First-principles data

reaction Ti(HN(CH3)2)(N(CH3)2)2CpN* → Ti(N(CH3)2)2CpN* + HN(CH3)2* on N/Ti-terminated TiN(100) / optB88-vdW//rev-vdW-DF2 (remark: this method puts whole depositions too far uphill) / reaction energy E_rxn, non-interacting separate adsorbates: -1.20 eV
SiBrCH3(ads) → CH3(ads) + SiBr(ads) on ZrSi2(021) (Si termination, axis order c < a < b) / optB88-vdW//rev-vdW-DF2 (remark: not checked against measurements) / reaction energy E_rxn, non-interacting separate adsorbates: -0.46 eV
step in which adsorbed MoCl4 and adsorbed SiI3 react to give adsorbed MoCl3 and adsorbed SiClI3 on Si-terminated Mo5Si3(110) / optB88-vdW//rev-vdW-DF2 (remark: this method puts whole depositions too far uphill; a bond is so stretched that an adsorbate may be little more than its pieces) / reaction energy E_rxn, non-interacting separate adsorbates: -1.07 eV
α-cristobalite SiO2(101) with 4.9 single silanols per nm², reaction Zr-O-H* + SiH3(NiPr2) → Zr-O-SiH3* + HNiPr2 (next cycle's ligand exchange; following O-H* + ZrCl4 → O-ZrCl3* + HCl and then O-ZrCl3* + H2O → O-ZrCl2(OH)* + HCl and then O-ZrCl2(OH)* + H2O → O-ZrCl(OH)2* + HCl and then O-ZrCl(OH)2* + H2O → O-Zr(OH)3* + HCl; the grafted Zr is bonded to one O and one OH of the surface), 1.63 nm² cell / HSE06-D3(BJ)//r²SCAN+rVV10 (remark: not checked against measurements; the by-product is still bonded) / ΔE (separated reactants → adsorbed products, before desorption): -1.47 eV / energy change on desorption of the product molecule (adsorbed → gas): 0.66 eV
CO2* → CO* + O* step on an Ir(111) surface pre-dosed with 3.9 CO per nm², in-plane cell area 1.03 nm² / r²SCAN+rVV10//rev-vdW-DF2 (remark: not checked against measurements) / reaction energy E_rxn, non-interacting separate adsorbates: -0.74 eV
reaction HCl* → Cl* + H* on Al/Cu-terminated η2-CuAl(001) (axes b < c < a) / r²SCAN+rVV10//rev-vdW-DF2 (remark: not checked against measurements) / reaction energy E_rxn, non-interacting separate adsorbates: -1.69 eV
Si0.5Ge0.5(100)-(2×1), with one H on each dimer atom, etch step (*GeH)(*Si)2SiH + F2(g) → (*Si)2SiHF + *GeHF (F2 breaking the Si-Ge dimer bond), at the Si that starts bonded to H at 1.49, Si at 2.35, Si at 2.36 and Ge at 2.46 Å, whose 2.46 Å bond breaks, 1.22 nm² cell / r²SCAN+rVV10 (remark: not checked against measurements; one random arrangement of the alloy) / energy of the product state with respect to the non-interacting reactants: -7.09 eV
decomposition of Si2Cl6* into SiCl2SiCl3* and Cl* over Si/Ti-terminated TiSi2(131) in the C54 phase (lattice constants ordered a < b < c) / rev-vdW-DF2 (remark: not checked against measurements) / reaction energy E_rxn, non-interacting separate adsorbates: -2.63 eV
the reaction Si3H8* → SiH3SiH2SiH2* + H* on Co/Si-terminated CoSi(100) precovered with 8.5 Cl per nm², 1.17 nm² cell / optB88-vdW//rev-vdW-DF2 (remark: not checked against measurements; the surface itself rearranges; it may split as it lands; the layer rearranges into a higher form than its reference, and a lower one may exist) / reaction energy E_rxn, non-interacting separate adsorbates: 0.91 eV
reaction AlH(Me-amd)* → AlH* + Me-amd* on Al-terminated NiAl(100), Me-amd: N,N'-dimethylacetamidinate / RPBE//rev-vdW-DF2 (remark: this method puts whole depositions too far uphill) / reaction energy E_rxn, non-interacting separate adsorbates: -0.43 eV
decomposition of surface-bound SiF4 to surface-bound SiF3 and fluorine adatom on Pt(111) / rev-vdW-DF2 (remark: not checked against measurements) / reaction energy E_rxn, non-interacting separate adsorbates: 0.99 eV
bare GaP(110), etch step (*F)(*PH)GaF2 → the surface without it + GaF3(g) (GaF3 leaving; once the site has reacted with 3 HF), 1.25 nm² cell / ωB97M-V//r²SCAN+rVV10 (remark: not checked against measurements; it's only for a move to another site) / reaction energy to the adsorbed products, before desorption: 0.05 eV